| Crystal | Space group | Functional | Volume [A^3/atom] |
|---|---|---|---|
| FrBiF6 | R-3 | r2SCAN meta-GGA | 19.6 |